{"compound": "C1 La1 Sc1(0 1 0) surface", "space_group": "Pmmn, No. 59", "system": "18.3 Å film", "method": "vdW-DF3-opt1", "work function [eV]": 2.9}
{"compound": "Nb2 Ta8 Zr1", "space_group": "C2/m, No. 12", "method": "MVS", "density of states within about 0.4 eV of the Fermi level [states/eV per atom]": 1.276}
{"compound": "La2 P1 Te1", "space_group": "R-3m, No. 166", "system": "neutral P vacancy defect, 28-atom cell", "method": "r2SCAN", "density of states within about 0.4 eV of the Fermi level [states/eV per atom]": 0.474}
{"compound": "Al1 Cl1 Hg1 S1(11-20) surface", "space_group": "P3m1, No. 156", "system": "5.4 Å film", "method": "HSE06", "electron affinity [eV]": 3.6}
{"compound": "Ag1 Sc1 Se3 Sr1", "space_group": "Cmcm, No. 63", "method": "PBEsol", "volume [Å³ per atom]": 23}
{"compound": "Ni6 S2 Si1", "space_group": "I4mm, No. 107", "method": "MACE-MPA-0 (machine-learned potential)", "bulk modulus [GPa]": 138}
{"compound": "Ga2 In2 N5 Sc1", "space_group": "Cm, No. 8", "method": "LDA", "remark": "doubtful", "hole mass (harmonic mean over directions) [m_e]": 0.506}
{"compound": "Ag1 Al1 Mg6(1 0 0) surface", "space_group": "I4/mmm, No. 139", "system": "11.2 Å film", "method": "PBEsol", "work function [eV]": 3.7}
{"compound": "Hf2V3Co", "space_group": "R-3m", "system": "neutral B interstitial, 24-atom cell, from the pure elements", "method": "PBEsol", "defect formation energy [eV]": 0.4}
{"compound": "Ag1 Ga1 Hg2 S3 Se1", "space_group": "Cm, No. 8", "method": "PBEsol", "bulk modulus [GPa]": 62}
{"compound": "CdZnSSe", "space_group": "P3m1", "method": "r2SCAN", "lattice constant a [Å]": 4.059, "lattice constant c [Å]": 26.91}
{"compound": "As2 Mg2 Pd3", "space_group": "C2/m, No. 12", "system": "neutral As-on-Mg antisite defect, 28-atom cell, from the pure elements", "method": "PBEsol", "defect formation energy [eV]": 1.3}
{"compound": "BaSi2", "space_group": "C2/m", "method": "optPBE-vdW", "remark": "doubtful: the average over energy may be far from the value at the Fermi level itself, and can even change the other way", "density of states within about 0.4 eV of the Fermi level [states/eV per atom]": 0.404}
{"compound": "B11 TiAu", "space_group": "P4/nmm, No. 129", "method": "LDA", "density of states within about 0.4 eV of the Fermi level [states/eV per atom]": 0.626}
{"compound": "B2 Co2 Hf1(1 0 0) surface", "space_group": "I4/mmm, No. 139", "system": "6.8 Å film", "method": "LDA", "work function [eV]": 4.8}
{"compound": "Co5 Ir4", "system": "thin film exposing the (110) face, about 11 Å thick ({100} on the underlying cubic axes), with Ru for the outermost Co", "method": "r2SCAN", "density of states within about 0.2 eV of the Fermi level [states/eV per atom]": 1.261, "spin polarisation near the Fermi level [%]": -20.23, "largest spin moment on one atom [μB]": 1.944}
{"compound": "Cu4 Sc3 Si2(10-10) surface", "space_group": "P-62m, No. 189", "system": "16.4 Å film", "method": "HSE06", "calculated band gap [eV]": 0.0}
{"compound": "As6 B1 Ga1 In4", "space_group": "P1, No. 1", "system": "neutral As vacancy defect (site 5 of 6), 36-atom cell, from the pure elements", "method": "PET-OMAD-S (machine-learned potential)", "defect formation energy [eV]": 1.5}
{"compound": "VGa4", "space_group": "Im-3m", "method": "PBEsol", "volume [Å³ per atom]": 19}
{"compound": "Au8 Ge1(1 1 0) surface", "space_group": "I4/mmm, No. 139", "system": "6.2 Å film", "method": "HSE03", "calculated band gap [eV]": 0.0}
{"compound": "Al4 Hf1 Ta1", "space_group": "F-43m, No. 216", "system": "neutral Al vacancy defect, 24-atom cell", "method": "r2SCAN", "mean outward shift of the defect site's first shell of neighbours [Å]": -0.173, "largest shift of a host atom [Å]": 0.208}
{"compound": "L12 FePd3", "method": "LDA", "calculated band gap [eV]": 0.0, "measured": "band gap 0 eV (a metal, no gap)"}
{"compound": "Au1 Co2 Se4", "space_group": "I41/amd, No. 141", "method": "HSE06", "density of states within about 0.4 eV of the Fermi level [states/eV per atom]": 0.292}
{"compound": "Ag1 Co5 Ti4(1 1 0) surface", "space_group": "P4/mmm, No. 123", "system": "4.2 Å film", "method": "PBEsol", "work function [eV]": 4.2}
{"compound": "Ag1 Ho1 Te2(1 0 0) surface", "space_group": "P-421m, No. 113", "system": "3.5 Å film", "method": "r2SCAN", "electron affinity [eV]": 5.2}
{"compound": "Ca1 Cu4 In1", "space_group": "F-43m, No. 216", "system": "neutral Cu vacancy defect, 24-atom cell, from the pure elements", "method": "r2SCAN+SOC", "remark": "doubtful: it includes the strain energy of another functional's geometry", "defect formation energy [eV]": 1.0}
{"compound": "Ca6 Se8 Zr1", "space_group": "Fm-3m, No. 225", "system": "neutral Zr-on-Ca antisite defect, 30-atom cell, from the pure elements", "method": "PBEsol", "remark": "doubtful", "defect formation energy [eV]": 2.2}
{"compound": "Ag12 Au1 Sn6", "space_group": "R-3, No. 148", "system": "neutral Ag self-interstitial, 38-atom cell, from the pure elements", "method": "r2SCAN", "defect formation energy [eV]": -0.1}
{"compound": "Ca1 Cu1 Sc1 Se3", "space_group": "Cmcm, No. 63", "method": "HSE06", "calculated widest gap near the Fermi level [eV]": 1.548, "calculated gap between filled and empty levels [eV]": 1.548}
{"compound": "Ge3 Nb3 Ta2 Ti1", "space_group": "R3, No. 146", "method": "PET-OMat-S (machine-learned potential)", "elastic constant C11 [GPa]": 186.6, "elastic constant C12 [GPa]": 104.8, "elastic constant C13 [GPa]": 118.8, "elastic constant C33 [GPa]": 238.9, "elastic constant C44 [GPa]": 49.90, "highest zone-centre vibration of the computed cell [cm⁻¹]": 273.1}
{"compound": "Se6 Tl1 U2(1 0 0) surface", "space_group": "Immm, No. 71", "system": "3.9 Å film", "method": "r2SCAN", "density of states within about 0.2 eV of the Fermi level [states/eV per atom]": 0.400, "spin polarisation near the Fermi level [%]": 48.19, "largest spin moment on one atom [μB]": 2.226}
{"compound": "TiVInC", "space_group": "P63mc", "system": "(11-20) surface, 6.1 Å film", "method": "r2SCAN+rVV10", "density of states within about 0.2 eV of the Fermi level [states/eV per atom]": 0.589}